Relaxed structures from a DFT study of an O vacancy near the interface of orthorhombic HfO2(100) on amorphous Al2O3

They can include metastable forms and reference structures, such as a clean host or a free molecule. Learned potentials proposed many of the starting structures, and made any amorphous part.

A periodic cell (Al54Hf50O180, charge +1, net moment 1 μB), relaxed in r2SCAN:
284
Lattice="11.2608 0 0 0.0512 11.2991 0 0 0 24.4026" pbc="T T T"
O 7.128 3.906 -0.001
O 6.208 1.533 0.1
O 1.359 3.471 0.139
O 3.663 8.181 0.084
O 8.571 6.137 0.166
O 7.389 8.782 0.183
O 4.714 4.472 0.271
O 9.925 10.191 0.321
O 2.522 11.159 0.42
O 9.109 2.217 0.525
O 11.124 6.477 0.596
Hf 6.538 11 0.953
Hf 2 1.773 1.097
Hf 8.858 4.273 1.124
Hf 4.167 6.364 1.053
Hf 10.977 8.402 1.104
Hf 1.098 5.103 1.435
Hf 5.585 3.008 1.475
Hf 7.527 7.23 1.52
Hf 3.221 9.614 1.493
Hf 9.919 0.664 1.565
O 3.836 1.868 1.839
O 1.507 8.527 2.004
O 8.205 10.956 2.014
O 10.624 4.047 2.077
O 5.066 10.234 2.208
O 5.926 6.207 2.264
O 0.533 1.125 2.413
O 9.443 7.94 2.374
O 7.363 3.403 2.54
O 2.854 5.625 2.516
O 6.097 1.194 2.709
O 1.681 3.381 2.743
O 3.878 7.954 2.749
O 8.369 5.672 2.779
O 10.615 10.217 2.789
O 7.11 8.582 3.113
O 9.444 1.746 3.248
O 4.942 3.938 3.231
O 0.452 6.283 3.192
O 2.689 10.818 3.155
Hf 4.369 0.621 3.69
Hf 8.858 9.628 3.713
Hf 11.162 2.892 3.762
Hf 2.127 7.377 3.788
Hf 6.631 5.091 3.853
Hf 7.579 1.808 4.081
Hf 3.117 4.059 4.103
Hf 9.894 6.306 4.083
Hf 5.365 8.526 4.117
Hf 0.859 10.835 4.091
O 3.203 1.983 4.602
O 0.972 8.796 4.642
O 7.748 11.052 4.64
O 9.994 4.284 4.669
O 5.476 6.544 4.733
O 4.739 10.315 5.022
O 0.192 1.272 5.087
O 2.444 5.799 5.12
O 9.212 8.057 5.06
O 6.937 3.509 5.173
O 5.799 1.269 5.346
O 1.338 3.524 5.37
O 8.094 5.783 5.369
O 3.571 8.058 5.378
O 10.346 10.314 5.379
O 8.819 2.003 5.842
O 11.089 6.529 5.838
O 6.614 8.788 5.825
O 2.112 11.027 5.833
O 4.332 4.25 5.852
Hf 1.964 1.769 6.383
Hf 8.728 4.047 6.413
Hf 4.223 6.311 6.421
Hf 10.978 8.58 6.386
Hf 6.505 10.837 6.367
Hf 9.957 0.589 6.711
Hf 5.493 2.83 6.738
Hf 0.979 5.096 6.723
Hf 7.755 7.359 6.721
Hf 3.26 9.625 6.731
O 3.782 1.666 7.28
O 10.554 3.931 7.292
O 6.071 6.198 7.262
O 1.542 8.511 7.282
O 8.303 10.74 7.294
O 0.485 1.085 7.704
O 2.748 5.61 7.708
O 9.52 7.897 7.744
O 7.263 3.372 7.76
O 5.053 10.139 7.751
O 6.145 1.106 8.003
O 1.628 3.34 8.022
O 8.439 5.613 7.975
O 3.904 7.885 7.984
O 10.636 10.13 7.987
O 9.392 1.713 8.482
O 4.907 3.925 8.487
O 0.404 6.222 8.459
O 7.172 8.444 8.463
O 2.708 10.714 8.497
Hf 4.389 0.544 9.021
Hf 11.084 2.821 9.028
Hf 6.614 5.104 9.006
Hf 2.129 7.329 8.998
Hf 8.841 9.651 9.053
Hf 9.864 6.334 9.348
Hf 0.844 10.741 9.283
Hf 7.587 1.81 9.41
Hf 3.103 3.966 9.356
Hf 5.383 8.51 9.392
O 5.353 6.469 9.819
O 3.185 1.916 9.908
O 0.93 8.728 9.898
O 10.028 4.3 9.982
O 7.69 11.079 9.953
O 2.434 5.692 10.227
O 0.195 1.165 10.275
O 6.967 3.543 10.354
O 9.262 8.063 10.391
O 8.028 5.829 10.525
O 4.726 10.275 10.476
O 3.508 8.007 10.636
O 10.268 10.363 10.591
O 5.716 1.305 10.674
O 1.304 3.434 10.695
O 6.728 8.825 11.014
O 8.839 1.992 11.16
O 4.327 4.201 11.207
O 11.064 6.554 11.186
O 2.089 10.848 11.173
Hf 1.873 1.526 11.494
Hf 8.592 4.12 11.637
Hf 4.082 6.235 11.608
Hf 11.011 8.688 11.623
Hf 6.489 10.796 11.678
Hf 0.797 4.996 11.889
Hf 7.842 7.362 11.943
Hf 9.966 0.581 12.145
Hf 3.38 9.489 12.09
Hf 5.329 2.713 12.176
O 5.881 6.759 12.333
O 10.396 4.052 12.642
O 3.405 1.927 12.72
O 2.361 5.868 12.717
O 8.385 10.611 12.669
O 1.488 8.476 12.754
O 0.4 1.593 12.905
O 7.087 3.373 12.952
O 8.311 5.661 13.083
O 9.632 8.037 13.086
O 11.052 10.283 13.076
O 6.095 0.915 13.172
O 5.189 9.77 13.163
O 3.798 7.668 13.394
O 7.351 8.192 13.826
O 9.386 1.904 13.909
Al 10.924 2.915 13.933
O 1.356 3.834 13.874
Al 5.596 7.741 13.877
O 2.841 10.397 13.871
Al 2.094 7.119 14.012
Al 2.877 2.85 14.145
O 4.402 3.745 14.097
Al 8.62 9.461 14.056
Al 1.174 9.871 14.162
Al 7.886 2.69 14.346
O 0.306 6.316 14.42
Al 7.648 5.688 14.716
Al 10.133 7.308 14.689
Al 6.339 0.332 14.804
O 5.9 6.036 14.776
Al 4.172 9.917 14.99
Al 4.454 5.113 15.162
O 7.715 10.508 15.234
O 2.744 5.778 15.336
O 1.565 8.382 15.255
O 8.055 4.099 15.417
Al 0.954 4.915 15.373
O 9.976 9 15.357
O 6.918 1.817 15.48
O 2.308 2.094 15.528
O 5.207 8.48 15.47
O 10.763 3.81 15.576
O 0.736 10.938 15.597
O 8.886 6.556 15.705
O 4.96 -0.001 15.785
Al 1.609 0.9 16.487
O 3.186 9.931 16.511
Al 10.919 9.938 16.544
Al 9.337 3.933 16.654
O 4.409 4.821 16.916
Al 2.171 8.621 16.911
Al 8.103 10.26 16.937
Al 6.046 8.098 16.981
Al 7.25 1.977 17.171
O 1.137 5.23 17.193
O 8.994 2.293 17.294
O 7.791 8.574 17.294
Al 2.901 5.653 17.406
O 6.593 6.405 17.381
O 9.708 10.845 17.407
Al 4.292 10.978 17.477
Al 8.503 6.833 17.575
O 7.15 0.284 17.731
O 0.401 1.373 17.724
O 3.084 7.376 17.715
O 2.761 0.686 17.842
O 0.678 9.154 17.771
Al 5.884 4.819 17.885
O 5.325 9.413 17.897
O 6.384 3.169 17.99
O 8.94 5.044 17.972
Al 10 1.159 18.252
O 10.247 7.131 18.252
Al 0.216 5.862 18.573
O 4.947 0.186 19.123
Al 1.579 1.128 19.129
O 3.075 5.375 19.24
Al 11.274 8.338 19.263
Al 6.833 0.132 19.467
O 1.2 7.034 19.461
O 5.739 4.941 19.645
Al 4.963 9.314 19.593
O 1.639 2.89 19.684
O 7.858 6.763 19.656
Al 3.042 7.27 19.687
O 8.74 0.267 19.844
O 10.134 2.183 19.769
O 10.799 4.788 19.79
O 4.952 7.546 19.836
O 3.159 9.22 19.779
Al 8.997 5.165 19.931
O 0.449 11.166 19.912
O 9.719 8.92 20.029
Al 3.019 3.918 20.182
O 4.38 2.825 20.274
O 8.044 3.763 20.344
Al 6.187 6.446 20.318
O 6.765 1.633 20.399
Al 0.075 3.25 20.39
Al 6.188 3.374 20.407
O 6.441 10.004 20.428
O 2.627 0.598 20.515
Al 4.301 1.093 20.5
Al 10.131 10.585 20.536
Al 8.549 2.043 20.62
Al 2.01 10.23 20.724
Al 8.756 7.705 20.893
O 0.733 8.969 20.99
O 9.336 6.163 21.533
O 3.036 7.2 21.76
O 2.481 4.366 21.869
O 4.864 0.38 22.05
O 6.332 6.23 22.049
O 0.206 2.805 22.095
O 7.829 8.55 22.095
Al 6.165 10.402 22.143
O 6.114 3.508 22.24
O 10.023 10.55 22.272
O 8.694 2.083 22.402
O 2.82 10.078 22.36
O 0.484 6.445 22.495
Al 0.287 8.188 22.486
O 5.313 8.889 22.534
Al 2.139 5.95 22.622
Al 3.614 8.549 22.754
Al 1.78 3.073 22.872
Al 6.566 7.745 23.088
Al 3.486 0.167 23.264
O 2.797 1.778 23.346
Al 7.165 2.463 23.286
Al 10.021 6.092 23.319
O 9.958 8.048 23.342
O 7.389 10.863 23.321
Al 10.16 2.541 23.399
Al 6.023 4.955 23.385
Al 8.725 9.535 23.392
Al 11.192 10.739 23.567
O 9.997 4.297 23.733
O 0.859 9.242 23.802
O 11.237 1.091 24.147
O 2.463 5.861 24.347
O 5.931 6.658 24.325

A periodic cell (Al54Hf50O180, charge +1, net moment 1 μB), relaxed in r2SCAN:
284
Lattice="11.2608 0 0 0.0512 11.2991 0 0 0 24.4026" pbc="T T T"
O 7.137 3.935 0.001
O 6.226 1.542 0.095
O 3.676 8.182 0.08
O 1.346 3.54 0.156
O 8.575 6.179 0.168
O 7.482 8.848 0.198
O 4.753 4.529 0.308
O 10.011 10.281 0.255
O 2.683 11.205 0.251
O 9.085 2.247 0.534
O 11.125 6.515 0.617
Hf 6.685 11.008 0.936
Hf 2.043 1.808 1.025
Hf 8.872 4.302 1.124
Hf 4.197 6.406 1.077
Hf 10.964 8.477 1.067
Hf 3.114 9.623 1.418
Hf 10.003 0.699 1.522
Hf 5.601 3.004 1.464
Hf 1.111 5.161 1.451
Hf 7.564 7.293 1.541
O 3.847 1.921 1.833
O 5.008 10.344 1.76
O 1.472 8.521 2.025
O 8.29 11.008 2.044
O 10.632 4.09 2.088
O 0.603 1.15 2.39
O 5.923 6.4 2.374
O 9.451 7.975 2.384
O 7.37 3.424 2.538
O 2.886 5.686 2.535
O 6.128 1.185 2.711
O 1.702 3.432 2.741
O 8.369 5.702 2.773
O 3.866 8.066 2.753
O 10.664 10.237 2.765
O 7.11 8.727 3.075
O 2.702 10.839 3.079
O 9.489 1.778 3.238
O 4.962 3.99 3.207
O 0.475 6.29 3.229
Hf 4.374 0.624 3.635
Hf 11.19 2.915 3.748
Hf 8.909 9.663 3.71
Hf 6.658 5.078 3.843
Hf 2.147 7.4 3.804
Hf 7.621 1.804 4.07
Hf 3.137 4.075 4.101
Hf 9.914 6.31 4.087
Hf 5.417 8.39 4.11
Hf 0.892 10.856 4.077
O 3.238 1.987 4.58
O 10.014 4.297 4.678
O 1.014 8.824 4.667
O 7.81 11.079 4.657
O 5.482 6.47 4.799
O 4.838 10.272 4.841
O 0.224 1.277 5.071
O 2.455 5.806 5.136
O 9.231 8.067 5.056
O 6.952 3.504 5.166
O 5.808 1.258 5.342
O 1.361 3.526 5.37
O 8.103 5.786 5.37
O 3.61 8.039 5.401
O 10.376 10.324 5.365
O 8.845 2.017 5.839
O 11.097 6.538 5.849
O 6.64 8.758 5.815
O 2.182 11.039 5.795
O 4.326 4.226 5.869
Hf 6.509 10.814 6.321
Hf 1.98 1.773 6.372
Hf 8.737 4.048 6.414
Hf 10.978 8.584 6.385
Hf 4.223 6.285 6.461
Hf 9.957 0.587 6.704
Hf 5.503 2.81 6.732
Hf 0.982 5.092 6.725
Hf 7.769 7.347 6.737
Hf 3.239 9.597 6.729
O 3.788 1.667 7.283
O 10.561 3.927 7.294
O 6.08 6.206 7.294
O 1.541 8.505 7.295
O 8.303 10.735 7.286
O 0.494 1.075 7.684
O 2.742 5.593 7.729
O 5.032 10.138 7.687
O 7.269 3.364 7.758
O 9.527 7.894 7.753
O 6.149 1.092 8.004
O 1.631 3.329 8.024
O 8.447 5.604 7.983
O 3.895 7.871 8.008
O 10.637 10.126 7.982
O 9.397 1.702 8.481
O 4.912 3.922 8.49
O 0.405 6.213 8.466
O 7.172 8.453 8.465
O 2.704 10.704 8.489
Hf 4.389 0.531 9.005
Hf 11.088 2.814 9.026
Hf 6.618 5.09 9.013
Hf 2.123 7.317 9.019
Hf 8.842 9.651 9.051
Hf 0.845 10.734 9.281
Hf 7.588 1.797 9.405
Hf 3.107 3.952 9.359
Hf 9.867 6.328 9.357
Hf 5.386 8.487 9.395
O 5.358 6.458 9.836
O 3.191 1.902 9.909
O 0.926 8.723 9.904
O 10.035 4.292 9.987
O 7.694 11.071 9.958
O 2.433 5.677 10.24
O 0.203 1.158 10.264
O 6.972 3.528 10.356
O 9.259 8.059 10.396
O 8.031 5.819 10.532
O 4.729 10.257 10.453
O 3.503 7.991 10.648
O 10.269 10.361 10.594
O 5.714 1.291 10.675
O 1.308 3.423 10.698
O 6.724 8.815 11.02
O 8.845 1.984 11.16
O 4.329 4.19 11.211
O 11.067 6.549 11.19
O 2.09 10.839 11.17
Hf 1.873 1.518 11.495
Hf 8.593 4.108 11.64
Hf 4.081 6.223 11.621
Hf 11.005 8.684 11.629
Hf 6.483 10.786 11.677
Hf 0.797 4.987 11.888
Hf 7.84 7.354 11.948
Hf 9.959 0.572 12.148
Hf 3.372 9.479 12.089
Hf 5.327 2.7 12.174
O 5.878 6.752 12.342
O 10.398 4.048 12.647
O 3.403 1.917 12.722
O 2.355 5.854 12.729
O 8.38 10.603 12.674
O 1.484 8.468 12.757
O 0.391 1.586 12.901
O 7.083 3.364 12.95
O 8.307 5.653 13.087
O 9.626 8.031 13.091
O 11.049 10.277 13.083
O 6.096 0.906 13.177
O 5.179 9.765 13.155
O 3.792 7.658 13.398
O 7.344 8.188 13.834
O 9.376 1.901 13.915
Al 10.916 2.907 13.936
O 1.354 3.811 13.897
Al 5.586 7.741 13.882
O 2.833 10.395 13.869
Al 2.09 7.114 14.018
O 4.402 3.736 14.099
Al 8.609 9.458 14.065
Al 2.881 2.831 14.157
Al 1.169 9.868 14.171
Al 7.873 2.687 14.351
O 0.3 6.315 14.429
Al 7.636 5.692 14.715
Al 10.124 7.304 14.694
Al 6.33 0.336 14.813
O 5.89 6.039 14.783
Al 4.157 9.924 14.994
Al 4.452 5.103 15.164
O 7.705 10.512 15.242
O 2.742 5.767 15.341
O 1.57 8.38 15.258
O 8.031 4.101 15.417
Al 0.944 4.907 15.373
O 9.964 8.998 15.361
O 6.902 1.823 15.492
O 2.347 2.052 15.541
O 5.193 8.49 15.472
O 10.744 3.813 15.577
O 0.727 10.938 15.608
O 8.874 6.553 15.71
O 4.949 0.003 15.79
Al 1.616 0.885 16.509
Al 10.903 9.937 16.547
O 3.163 9.951 16.513
Al 9.314 3.948 16.649
O 4.411 4.808 16.916
Al 2.165 8.624 16.921
Al 8.087 10.27 16.948
Al 6.028 8.108 16.985
Al 7.229 1.987 17.186
O 1.132 5.213 17.188
O 8.976 2.306 17.289
O 7.776 8.582 17.297
Al 2.898 5.643 17.391
O 6.569 6.418 17.391
O 9.697 10.862 17.406
Al 4.279 10.983 17.482
Al 8.479 6.835 17.579
O 7.129 0.292 17.745
O 0.409 1.398 17.727
O 3.089 7.366 17.696
O 0.654 9.132 17.76
O 2.75 0.676 17.892
Al 5.875 4.828 17.904
O 5.311 9.427 17.898
O 6.367 3.168 18.03
O 8.887 5.043 17.97
Al 10.006 1.182 18.22
O 10.23 7.108 18.246
Al 0.208 5.849 18.559
O 4.922 0.185 19.137
Al 1.569 1.118 19.167
O 3.073 5.367 19.222
Al 11.252 8.319 19.254
O 1.192 7.017 19.439
Al 6.817 0.123 19.484
Al 4.902 9.343 19.585
O 1.626 2.874 19.715
O 5.737 4.967 19.666
O 7.842 6.769 19.665
Al 3.027 7.266 19.664
O 3.089 9.224 19.697
O 10.12 2.144 19.773
O 10.77 4.77 19.756
O 8.688 0.258 19.868
Al 8.975 5.164 19.928
O 4.932 7.58 19.858
O 0.452 11.131 19.86
O 9.691 8.933 19.975
Al 2.999 3.928 20.19
O 4.366 2.841 20.284
O 8.036 3.742 20.335
Al 6.171 6.48 20.34
O 6.709 1.618 20.448
Al 0.043 3.245 20.378
Al 6.177 3.39 20.414
Al 4.33 1.111 20.523
O 6.376 10.012 20.456
Al 10.117 10.585 20.513
O 2.63 0.591 20.627
Al 8.527 2.02 20.632
Al 1.936 10.186 20.725
Al 8.766 7.716 20.881
O 0.68 8.918 20.974
O 9.347 6.174 21.527
O 3.081 7.159 21.738
O 2.445 4.407 21.851
O 4.758 0.379 22.122
O 0.142 2.87 22.09
O 6.324 6.284 22.077
O 7.871 8.567 22.094
O 6.113 3.552 22.247
O 2.89 9.906 22.245
Al 6.115 10.455 22.151
O 9.995 10.566 22.243
O 8.678 2.099 22.409
O 0.497 6.455 22.515
Al 0.319 8.201 22.52
Al 2.151 5.972 22.636
Al 3.695 8.472 22.741
O 5.372 8.944 22.678
Al 3.032 0.255 22.867
Al 1.691 3.174 22.87
Al 6.645 7.785 23.131
O 2.76 1.923 23.305
Al 7.16 2.495 23.29
Al 10.031 6.124 23.331
Al 8.796 9.604 23.346
O 7.374 10.894 23.294
Al 10.133 2.571 23.412
Al 6.045 4.998 23.402
O 9.987 8.078 23.355
Al 0.108 10.862 23.387
O 9.986 4.329 23.743
O 0.912 9.233 23.838
O 11.237 1.192 24.188
O 2.493 5.893 24.359
O 5.989 6.701 24.375

A periodic cell (Al54Hf50O180), relaxed in r2SCAN:
284
Lattice="11.2608 0 0 0.0512 11.2991 0 0 0 24.4026" pbc="T T T"
O 7.142 3.916 0.041
O 2.489 5.858 0.007
O 6.247 1.506 0.102
O 1.337 3.528 0.153
O 8.608 6.166 0.168
O 3.793 8.039 0.172
O 7.472 8.848 0.197
O 4.758 4.478 0.309
O 10.058 10.226 0.257
O 9.048 2.228 0.506
O 2.227 11.207 0.484
O 11.124 6.466 0.597
Hf 6.678 10.95 0.907
Hf 10.992 8.423 1.039
Hf 2.014 1.839 1.11
Hf 8.89 4.288 1.109
Hf 4.235 6.325 1.122
Hf 3.107 9.601 1.313
Hf 9.997 0.681 1.503
Hf 5.61 2.952 1.475
Hf 1.12 5.143 1.457
Hf 7.582 7.285 1.527
O 4.957 10.388 1.727
O 3.853 1.882 1.86
O 1.484 8.473 2.005
O 8.292 10.985 2.01
O 10.636 4.053 2.087
O 0.55 1.176 2.447
O 5.936 6.448 2.419
O 9.464 7.96 2.376
O 7.367 3.408 2.558
O 2.888 5.669 2.572
O 6.128 1.162 2.728
O 1.702 3.422 2.758
O 8.372 5.685 2.766
O 3.856 8.083 2.785
O 10.667 10.237 2.767
O 7.108 8.742 3.055
O 2.702 10.788 3.105
O 9.463 1.763 3.234
O 4.959 3.998 3.195
O 0.47 6.277 3.226
Hf 4.353 0.579 3.62
Hf 8.915 9.655 3.692
Hf 11.172 2.891 3.756
Hf 6.668 5.059 3.84
Hf 2.154 7.403 3.794
Hf 7.609 1.791 4.073
Hf 3.14 4.067 4.116
Hf 9.914 6.303 4.079
Hf 5.42 8.345 4.092
Hf 0.899 10.848 4.064
O 3.233 1.966 4.581
O 9.997 4.287 4.678
O 1.009 8.813 4.664
O 7.816 11.064 4.652
O 5.475 6.433 4.815
O 4.854 10.242 4.841
O 9.233 8.057 5.048
O 0.216 1.264 5.095
O 6.942 3.498 5.181
O 2.448 5.798 5.151
O 5.812 1.24 5.357
O 1.355 3.515 5.374
O 8.098 5.778 5.369
O 3.616 8.019 5.413
O 10.373 10.311 5.367
O 8.843 2.01 5.847
O 6.647 8.733 5.811
O 2.18 11.028 5.808
O 4.316 4.204 5.881
O 11.088 6.523 5.851
Hf 6.512 10.79 6.304
Hf 1.983 1.762 6.368
Hf 8.738 4.039 6.412
Hf 10.981 8.575 6.374
Hf 4.221 6.273 6.467
Hf 9.965 0.577 6.697
Hf 5.508 2.792 6.735
Hf 0.985 5.086 6.721
Hf 7.773 7.337 6.734
Hf 3.245 9.585 6.719
O 3.789 1.655 7.285
O 10.561 3.917 7.294
O 6.082 6.198 7.305
O 1.544 8.488 7.29
O 8.306 10.723 7.281
O 0.5 1.066 7.697
O 2.743 5.581 7.738
O 5.037 10.126 7.685
O 7.275 3.354 7.773
O 9.53 7.887 7.751
O 6.151 1.083 8.009
O 1.631 3.322 8.022
O 8.449 5.595 7.984
O 3.898 7.859 8.013
O 10.645 10.117 7.977
O 9.401 1.689 8.486
O 4.915 3.916 8.493
O 0.406 6.205 8.468
O 7.176 8.447 8.466
O 2.708 10.686 8.492
Hf 4.389 0.521 8.998
Hf 11.09 2.807 9.023
Hf 6.618 5.083 9.015
Hf 2.124 7.314 9.018
Hf 8.848 9.648 9.04
Hf 0.847 10.735 9.277
Hf 7.589 1.791 9.403
Hf 3.106 3.952 9.353
Hf 9.868 6.325 9.353
Hf 5.389 8.485 9.39
O 5.364 6.456 9.842
O 3.194 1.897 9.898
O 0.928 8.721 9.901
O 10.034 4.286 9.983
O 7.696 11.064 9.952
O 2.433 5.675 10.239
O 0.203 1.155 10.277
O 6.952 3.518 10.377
O 9.256 8.057 10.392
O 8.032 5.812 10.533
O 4.735 10.253 10.451
O 3.508 7.989 10.649
O 10.271 10.357 10.583
O 5.718 1.283 10.667
O 1.313 3.42 10.692
O 6.719 8.806 11.024
O 8.843 1.984 11.159
O 4.33 4.194 11.208
O 11.062 6.549 11.19
O 2.102 10.839 11.166
Hf 1.889 1.515 11.488
Hf 8.6 4.11 11.642
Hf 4.088 6.223 11.621
Hf 11.004 8.683 11.62
Hf 6.491 10.783 11.674
Hf 0.805 4.988 11.882
Hf 7.84 7.351 11.95
Hf 9.978 0.583 12.142
Hf 5.364 2.708 12.145
Hf 3.386 9.481 12.087
O 5.882 6.736 12.357
O 10.397 4.049 12.64
O 3.424 1.956 12.697
O 2.354 5.889 12.71
O 8.39 10.612 12.665
O 1.489 8.477 12.75
O 0.415 1.599 12.898
O 7.104 3.367 12.962
O 8.312 5.656 13.094
O 9.625 8.034 13.085
O 11.054 10.281 13.065
O 6.106 0.916 13.161
O 5.184 9.784 13.155
O 3.804 7.673 13.406
O 1.35 3.879 13.84
O 7.342 8.201 13.818
O 9.41 1.899 13.909
Al 10.944 2.923 13.936
Al 5.598 7.723 13.901
O 2.839 10.404 13.861
Al 2.093 7.124 14.017
Al 2.881 2.903 14.096
O 4.402 3.784 14.107
Al 8.612 9.462 14.054
Al 1.175 9.866 14.147
Al 7.909 2.68 14.351
O 0.295 6.329 14.441
Al 7.646 5.667 14.727
Al 10.113 7.304 14.694
Al 6.342 0.333 14.795
O 5.901 6.033 14.808
Al 4.165 9.919 14.986
Al 4.436 5.131 15.2
O 1.567 8.393 15.246
O 7.711 10.506 15.23
O 2.734 5.805 15.332
O 9.964 9 15.349
O 2.246 2.134 15.438
O 8.084 4.086 15.419
Al 0.965 4.935 15.389
O 6.938 1.806 15.476
O 5.206 8.489 15.482
O 10.78 3.817 15.586
O 0.719 10.941 15.569
O 8.856 6.568 15.709
O 4.958 0.002 15.768
Al 1.575 0.94 16.402
O 3.177 9.94 16.505
Al 10.908 9.943 16.527
Al 9.348 3.912 16.677
Al 2.16 8.632 16.906
Al 8.098 10.268 16.939
O 4.374 4.857 16.96
Al 6.011 8.118 17.018
Al 7.258 1.975 17.173
O 1.148 5.254 17.216
O 9 2.279 17.325
O 7.759 8.588 17.304
O 6.558 6.421 17.409
O 9.706 10.853 17.389
Al 2.895 5.702 17.499
Al 4.279 11.013 17.457
O 0.388 1.469 17.637
Al 8.469 6.835 17.58
O 7.131 0.281 17.725
O 2.762 0.766 17.716
O 0.657 9.145 17.746
O 3.063 7.428 17.771
O 6.366 3.18 17.939
Al 5.87 4.825 17.911
O 5.258 9.415 17.935
O 8.907 5.044 17.968
O 10.222 7.126 18.236
Al 10.036 1.133 18.294
Al 0.199 5.873 18.585
Al 1.587 1.242 18.995
O 4.936 0.238 19.087
Al 11.223 8.351 19.24
O 3.069 5.437 19.319
Al 6.8 0.147 19.466
O 1.162 7.054 19.48
O 1.636 2.972 19.649
Al 4.886 9.351 19.639
O 5.729 4.939 19.673
O 7.82 6.758 19.666
O 0.318 11.208 19.712
O 8.707 0.289 19.827
O 10.137 2.2 19.786
O 10.769 4.794 19.779
Al 2.985 7.341 19.813
Al 8.97 5.161 19.931
O 4.896 7.579 19.893
O 9.641 8.933 19.963
O 3.095 9.304 19.974
Al 3.021 3.959 20.23
O 2.603 0.641 20.3
O 4.369 2.846 20.324
O 8.021 3.755 20.338
Al 6.142 6.466 20.342
O 6.732 1.631 20.434
Al 0.076 3.274 20.403
O 6.386 10.029 20.438
Al 4.258 1.101 20.48
Al 6.174 3.38 20.479
Al 10.084 10.576 20.52
Al 8.54 2.042 20.617
Al 1.758 10.414 20.67
Al 8.748 7.702 20.879
O 0.626 8.998 20.925
O 9.334 6.161 21.519
O 2.529 4.396 21.922
O 2.983 7.324 21.868
O 4.632 0.267 22.021
O 0.242 2.854 22.101
O 6.299 6.231 22.073
O 7.86 8.532 22.103
Al 6.065 10.43 22.138
O 6.158 3.503 22.294
O 10.021 10.561 22.256
O 1.51 11.101 22.297
O 8.723 2.089 22.388
Al 0.348 8.156 22.448
O 0.5 6.403 22.485
O 5.364 8.877 22.606
Al 2.172 5.982 22.691
Al 1.808 3.087 22.909
Al 3.639 8.695 22.924
Al 3.024 0.045 23.145
Al 6.612 7.738 23.112
Al 7.246 2.463 23.346
Al 10.044 6.101 23.309
O 10.007 8.053 23.309
Al 8.812 9.581 23.323
O 7.352 10.872 23.261
Al 10.182 2.546 23.391
Al 6.06 4.957 23.417
Al 0.174 10.809 23.418
O 2.847 1.824 23.461
O 9.98 4.301 23.72
O 0.965 9.102 23.81
O 11.186 1.17 24.167
O 6.056 6.631 24.395
